DFT results

CH3CN adsorbed on Mo(110) was studied in optB88-vdW//rev-vdW-DF2 (remark: the same calculation in rev-vdW-DF2 missed its lab check on binding energies), where its harmonic ΔG_ads at 200 °C, 10 Pa equals -1.83 eV, its harmonic ΔG_ads at 300 °C, 10 Pa equals -1.56 eV and its harmonic ΔG_ads at 400 °C, 10 Pa equals -1.30 eV.